Simulation summary

| compound | space group | method | result |
|---|---|---|---|
| NaFeAlH6 | P312 | r2SCAN with spin-orbit coupling | spin splitting at the valence edge in r2SCAN 77 meV; spin splitting at the conduction edge in r2SCAN 29 meV; valley splitting of the valence edge in r2SCAN 77 meV |
| In₃CuP₂Te₂ | #115 | r2SCAN with spin-orbit coupling | spin splitting at the valence edge in r2SCAN 0.000 meV; linear coefficient of the valence edge's spin splitting in r2SCAN 0.25 eV Å; share of Rashba's pattern in the valence edge's spins in r2SCAN 0.00 %; spin splitting at the conduction edge in r2SCAN 0.000 meV; linear coefficient of the conduction edge's spin splitting in r2SCAN 0.10 eV Å |